1. BaMo₂(P₂O₇)₂ in C2/c, #15: r2SCAN+U pressure shift rate of the highest-frequency vibrational mode 3.5 cm-1/GPa, −d ln ω_max/d ln V 0.17, B0 59 GPa
2. Ni2NbAl in Fm-3m: r2SCAN meta-GGA pressure shift rate of the highest-frequency vibrational mode 2.8 cm-1/GPa, −d ln ω_max/d ln V 1.81, lowest mode gamma of vibrations at 50 cm-1 or higher 1.81, B0 198 GPa
3. SrGeOSe2 in P212121: r2SCAN meta-GGA pressure shift rate of the highest-frequency vibrational mode 8.5 cm-1/GPa, −d ln ω_max/d ln V 0.26, lowest mode gamma of vibrations at 50 cm-1 or higher -0.7, B0 24 GPa
4. FeSnSbO₆ in P4₂nm, #102: r2SCAN+U pressure shift rate of the highest-frequency vibrational mode 5.9 cm-1/GPa, −d ln ω_max/d ln V 1.56, lowest mode gamma of vibrations at 50 cm-1 or higher -5.4, B0 205 GPa
5. ordered ZnTe₀.₈S₀.₂ in Imm2, #44: r2SCAN+rVV10 pressure shift rate of the highest-frequency vibrational mode 7.4 cm-1/GPa, −d ln ω_max/d ln V 1.37, lowest mode gamma of vibrations at 50 cm-1 or higher -1.6, B0 56 GPa
6. TlAlMo2O8 in P-3m1: r2SCAN meta-GGA pressure shift rate of the highest-frequency vibrational mode 6.9 cm-1/GPa, −d ln ω_max/d ln V 0.24, lowest mode gamma of vibrations at 50 cm-1 or higher -0.5, B0 35 GPa
7. ZnNi₂O₄ in I4₁/a, #88: r2SCAN+U pressure shift rate of the highest-frequency vibrational mode 5.4 cm-1/GPa, −d ln ω_max/d ln V 1.53, lowest mode gamma of vibrations at 50 cm-1 or higher 0.23, B0 190 GPa
8. BaSc₂(SeO₃)₄ in P1̄, #2: r2SCAN meta-GGA pressure shift rate of the highest-frequency vibrational mode 2.3 cm-1/GPa, −d ln ω_max/d ln V 0.10, lowest mode gamma of vibrations at 50 cm-1 or higher 0.0, B0 37 GPa
9. Zr2Cu in I4/mmm: r2SCAN meta-GGA pressure shift rate of the highest-frequency vibrational mode 3.0 cm-1/GPa, −d ln ω_max/d ln V 1.59, lowest mode gamma of vibrations at 50 cm-1 or higher 1.0, B0 114 GPa
10. La4MnOS6 in P63mc: r2SCAN meta-GGA pressure shift rate of the highest-frequency vibrational mode 7.2 cm-1/GPa, −d ln ω_max/d ln V 1.39, lowest mode gamma of vibrations at 50 cm-1 or higher 0.36, B0 73 GPa
11. YOs₂Si₂ in I4/mmm, #139: r2SCAN meta-GGA pressure shift rate of the highest-frequency vibrational mode 5.9 cm-1/GPa, −d ln ω_max/d ln V 2.54, lowest mode gamma of vibrations at 50 cm-1 or higher 0.9, B0 176 GPa
12. CrB-type YGe in Cmcm, #63: r2SCAN meta-GGA pressure shift rate of the highest-frequency vibrational mode 3.8 cm-1/GPa, −d ln ω_max/d ln V 1.53, lowest mode gamma of vibrations at 50 cm-1 or higher 1.4, B0 84 GPa